Formula & Symmetry & System & Theory & Remark & Result \\
\hline
zinc-blende BeSe & F-43m & Bi substituting for Se, 1 in 27 & BEEF-vdW & - & net spin moment of the cell 0.997 μB; largest spin moment on one atom 0.275 μB \\
RbH$_{2}$SeI & Pmma & sulfur dopant on an iodine site, 1 in every 8 substituted & DFT-PBEsol & - & net spin moment of the cell 1 μB; largest spin moment on one atom 0.099 μB \\
monoclinic In$_{2}$Ge$_{2}$O$_{7}$ & - & calcium dopant on an indium site, 1 in every 6 substituted & DFT (r2SCAN) & - & net spin moment of the cell 1 μB; largest spin moment on one atom 0.391 μB \\
CrAuSe$_{4}$ & P2/m & neutral vacant gold site, cell size N$_{atoms}$ = 24 & WC & doubtful & net spin moment of the cell 0.001 μB; largest spin moment on one atom 3.156 μB \\
artroeite (H$_{2}$PbAlO$_{2}$F$_{3}$) & - & neutral vacant fluorine site (next to 1 Al), cell size N$_{atoms}$ = 36 & DFT (LDA) & - & net spin moment of the cell 1 μB; largest spin moment on one atom 0.633 μB \\
LiYPo$_{2}$ & R$\bar{3}$m & neutral vacant yttrium site, cell size N$_{atoms}$ = 28 & DFT-PBEsol & doubtful & net spin moment of the cell 0.981 μB \\
Cs2CuAuCl2Br4 & I4/mmm & neutral Cs vacancy, 30-atom cell & SCAN+rVV10 & doubtful: the moment doesn't fit the electron count, so bands are partly filled on this k-mesh & net spin moment of the cell 0.778 μB; largest spin moment on one atom 0.328 μB \\
tetragonal LaVO$_{4}$ & I4$_{1}$/amd & strontium dopant on a vanadium site, 1 in every 6 substituted & mBEEF & - & net spin moment of the cell 3 μB; largest spin moment on one atom 0.777 μB \\
Ba$_{2}$CuWO$_{6}$ & I4/mmm & neutral interstitial oxygen, cell size N$_{atoms}$ = 30 & optPBE-vdW & - & net spin moment of the cell 3.001 μB; largest spin moment on one atom 0.715 μB \\
hexagonal ZnTiO$_{3}$ & - & silver dopant on a titanium site, 1 in every 8 substituted & v2-sregTM & - & net spin moment of the cell 0.997 μB; largest spin moment on one atom 0.336 μB \\
In$_{3}$Al$_{2}$AsSb$_{4}$ & Imm2 & neutral vacant aluminum site (next to 2 As and 2 Sb), cell size N$_{atoms}$ = 30 & DFT-PBEsol & doubtful & net spin moment of the cell 0.279 μB; largest spin moment on one atom 0.025 μB \\
MgCd$_{2}$Hg$_{2}$S$_{5}$ & Imm2 & neutral vacant cadmium site (site 2 of 2), cell size N$_{atoms}$ = 30 & DFT (r2SCAN) & doubtful: the moment doesn't fit the electron count, so bands are partly filled on this k-mesh & net spin moment of the cell 1.179 μB; largest spin moment on one atom 0.184 μB \\
CsKS & P4/nmm & neutral vacant potassium site, cell size N$_{atoms}$ = 24 & r2SCAN+D3(BJ)-ATM & - & net spin moment of the cell 1 μB; largest spin moment on one atom 0.161 μB \\
BaCuMnSe$_{3}$ & Cmcm & neutral manganese antisite on the copper site, cell size N$_{atoms}$ = 36 & hybrid DFT (HSE06) & - & net spin moment of the cell 30 μB; largest spin moment on one atom 4.345 μB \\
cubic MgZrF$_{6}$ & - & vanadium dopant on a zirconium site, 1 in every 4 substituted & DFT (r2SCAN) & - & net spin moment of the cell 1 μB; largest spin moment on one atom 0.887 μB \\
FeBi$_{2}$ & I4/mcm & tin dopant on a bismuth site, 1 in every 16 substituted & DFT (r2SCAN) & doubtful & net spin moment of the cell 20.97 μB \\
Sr3Al2MoO9 & P-3m1 & neutral O vacancy (next to 1 Al and 1 Mo), 45-atom cell & r2SCAN+rVV10 & - & net spin moment of the cell 2 μB; largest spin moment on one atom 0.474 μB \\
Cd$_{3}$Hg$_{2}$S$_{4}$Te & Imm2 & neutral tellurium antisite on the mercury site (next to 4 S), cell size N$_{atoms}$ = 30 & DFT (LDA) & doubtful: the moment doesn't fit the electron count, so bands are partly filled on this k-mesh & net spin moment of the cell 1.684 μB; largest spin moment on one atom 0.849 μB \\
Ni2V2O7 & C2/m & Cl substituting for O (2-fold site), 1 in 21 & DFT (r2SCAN) & - & net spin moment of the cell 13 μB; largest spin moment on one atom 1.675 μB \\
HfBr$_{2}$I$_{2}$ & P$\bar{1}$ & tellurium dopant on an iodine site, 1 in every 12 substituted & rMGGAC & - & net spin moment of the cell 1.011 μB; largest spin moment on one atom 0.456 μB \\
MoF$_{5}$ & C2/c & neutral vacant fluorine site (site 2 of 3), cell size N$_{atoms}$ = 36 & DFT (r2SCAN) & - & net spin moment of the cell 7 μB; largest spin moment on one atom 1.054 μB \\
Mg$_{2}$GeSi$_{2}$O$_{8}$ & C2/m & neutral vacant magnesium site, cell size N$_{atoms}$ = 26 & DFT (r2SCAN) & - & net spin moment of the cell 2 μB; largest spin moment on one atom 0.734 μB \\
Ga$_{2}$Te$_{3}$ & I4$_{1}$md & antimony dopant on a tellurium site (2-fold site), 1 in every 18 substituted & vdW-DF-C09 & - & net spin moment of the cell 1 μB; largest spin moment on one atom 0.721 μB \\
Cd$_{2}$HgS$_{2}$Se & Imm2 & arsenic dopant on a selenium site, 1 in every 5 substituted & DFT-PBEsol & doubtful: the moment doesn't fit the electron count, so bands are partly filled on this k-mesh & net spin moment of the cell 0.832 μB; largest spin moment on one atom 0.154 μB \\